Within r²SCAN, a regular Hf-O bond near the interface of amorphous HfO2 on amorphous In3GaZn2O8 (1.7 Å into the amorphous HfO2 from interface 1, total charge 0, reaction: among the atoms of Hf-O + H2, a step that breaks Zn-O and H-H and forms In-H, Zn-O and O-H) (remark: one path at one site in one model; a more direct path may be much lower; not checked against measurements) is found to have an energy of the transition state relative to the neutral site alone and H2 in the gas of 0.59 eV.
O vacancy near the amorphous HfO2/amorphous SiO2 interface (2.0 Å into the amorphous HfO2 from interface 1, total charge 0, reaction: among the atoms of the O vacancy + H2, a step that breaks Hf-H, Hf-O, Hf-H, Hf-O, Hf-O and Hf-H and forms Hf-O, Hf-H, Hf-O, Hf-O, Hf-O, Hf-O, Hf-H, Hf-H and O-Si) was studied in HSE (remark: one path at one site in one model; a more direct path may be much lower; may include a change elsewhere in the stack; not checked against measurements), where its energy of the transition state relative to the neutral site alone and H2 in the gas equals -0.24 eV.
a regular B-N bond near the interface of h-BN on monolayer MoS2 (1.8 Å into the h-BN from interface 1, total charge 0, reaction: among the atoms of B-N + H2, a step that breaks H-H and forms B-H and N-H) was studied in r2SCAN+rVV10 (remark: one path at one site in one model; a more direct path may be much lower; an end point may not be fully relaxed; may include a change elsewhere in the stack; not checked against measurements), where its energy of the transition state relative to the neutral site alone and H2 in the gas equals 2.64 eV.
Within RPBE, O vacancy near the amorphous Al2O3/amorphous InGaZnO4 interface (2.4 Å into the amorphous InGaZnO4 from interface 1, total charge 0, reaction: the O vacancy + H2 → 2 H on its cations) (remark: one path at one site in one model; the H2 is bound to the site; may include a change elsewhere in the stack; not checked against measurements) is found to have an energy of the transition state relative to the neutral site alone and H2 in the gas of 1.58 eV and an energy of the final state relative to the neutral site alone and H2 in the gas of 0.19 eV.
Within r2SCAN+rVV10, O vacancy near the amorphous HfO2/amorphous In2O3 interface (6.5 Å into the amorphous In2O3 from interface 1, total charge 0, reaction: the O vacancy + H2 → 2 H on its cations) (remark: one path at one site in one model; more than one step, with one saddle converged; not checked against measurements) is found to have an energy of the transition state relative to the neutral site alone and H2 in the gas of 1.09 eV.
O vacancy near the amorphous SiO2/amorphous InGaZnO4 interface (6.4 Å into the amorphous InGaZnO4 from interface 1, total charge 0, reaction: the O vacancy + H2 → 2 H on its cations) was studied in HSE (remark: one path at one site in one model; not checked against measurements), where its energy of the transition state relative to the neutral site alone and H2 in the gas equals 1.59 eV and its energy of the final state relative to the neutral site alone and H2 in the gas equals 0.27 eV.
Within HISS, V_O near the interface of SiO2 on Si0.75Ge0.25(001), Si0.75Ge0.25 lattice-matched in plane to Si (2.0 Å into the amorphous SiO2 from interface 1, total charge 0, reaction: Si-Si + H2 → Si-H + H-Si) (remark: one path at one site in one model; may include a change elsewhere in the stack; not checked against measurements) is found to have an energy of the transition state relative to the neutral site alone and H2 in the gas of 2.15 eV and an energy of the final state relative to the neutral site alone and H2 in the gas of -0.64 eV.
O vacancy near the amorphous Al2O3/amorphous SiO2 interface (6.1 Å into the amorphous SiO2 from interface 1, total charge 0, reaction: among the atoms of Si-Si + H2, a step that breaks H-H and forms Si-H and Si-H) was studied in HISS (remark: one path at one site in one model; a more direct path may be much lower; may include a change elsewhere in the stack; not checked against measurements), where its energy of the transition state relative to the neutral site alone and H2 in the gas equals 1.03 eV.
Within HISS, an O vacancy near the interface of amorphous Al2O3 on cubic bixbyite In2O3(001) (7.3 Å into the bixbyite In2O3 from interface 1, total charge 0, reaction: the O vacancy + H2 → 2 H on its cations) (remark: one path at one site in one model; an end point may not be fully relaxed; may include a change elsewhere in the stack; not checked against measurements) is found to have an energy of the transition state relative to the neutral site alone and H2 in the gas of 1.89 eV and an energy of the final state relative to the neutral site alone and H2 in the gas of 0.18 eV.
Within HSE, a regular Al-O bond near the interface of amorphous Al2O3 on β-Ga2O3(-201) (1.7 Å into the amorphous Al2O3 from interface 1, total charge 0, reaction: among the atoms of Al-O + H2, a step that breaks Al-O and forms Al-H) (remark: one path at one site in one model; a more direct path may be much lower; an end point may not be fully relaxed; not checked against measurements) is found to have an energy of the transition state relative to the neutral site alone and H2 in the gas of 2.58 eV.
Within r2SCAN+rVV10, an O vacancy near the interface of amorphous HfO2 on amorphous InGaZnO4 (6.7 Å into the amorphous InGaZnO4 from interface 2, total charge 0, reaction: the O vacancy + H2 → 2 H on its cations) (remark: one path at one site in one model; may include a change elsewhere in the stack; not checked against measurements) is found to have an energy of the transition state relative to the neutral site alone and H2 in the gas of 1.32 eV.
Within RPBE, Al2O3/Ge(001) interface with a nearby oxygen vacancy (0.4 Å into the amorphous Al2O3 from interface 1, the upper (001) face of Ge against Al2O3, total charge 0, reaction: among the atoms of the O vacancy + H2, a step that breaks Ge-H, Ge-H and Al-O and forms Ge-H, Ge-H, Ge-O, O-Al, Al-O and Al-H) (remark: one path at one site in one model; a more direct path may be much lower; not checked against measurements) is found to have an energy of the transition state relative to the neutral site alone and H2 in the gas of 1.91 eV.
O vacancy near the amorphous HfO2/amorphous InGaZn4O7 interface (1.8 Å into the amorphous InGaZn4O7 from interface 1, total charge 0, reaction: the O vacancy + H2 → 2 H on its cations) was studied in RPBE (remark: one path at one site in one model; more than one step, with one saddle converged; not checked against measurements), where its energy of the transition state relative to the neutral site alone and H2 in the gas equals 2.13 eV.
a regular Al-Sn bond near the interface of amorphous Al2O3 on SnO(001) (0.7 Å into the SnO from interface 1, total charge 0, reaction: Al-Sn + H2 → Al-H + H-Sn) was studied in r2SCAN+rVV10 (remark: one path at one site in one model; not checked against measurements), where its energy of the transition state relative to the neutral site alone and H2 in the gas equals 2.66 eV and its energy of the final state relative to the neutral site alone and H2 in the gas equals 2.44 eV.
Within HISS, O vacancy near the amorphous La2O3/amorphous SiO2 interface (1.8 Å into the amorphous La2O3 from interface 1, total charge 0, reaction: the O vacancy + H2 → 2 H on its cations) (remark: one path at one site in one model; a lower spin state wasn't relaxed; not checked against measurements) is found to have an energy of the transition state relative to the neutral site alone and H2 in the gas of 0.47 eV.
Within HISS, a regular Si-Si bond near the interface of Si4O5N2 on Si(001) (0.1 Å into the amorphous Si4O5N2 from interface 2, total charge 0, reaction: Si-Si + H2 → Si-H + H-Si) (remark: one path at one site in one model; more than one step, with one saddle converged; not checked against measurements) is found to have an energy of the transition state relative to the neutral site alone and H2 in the gas of 2.55 eV.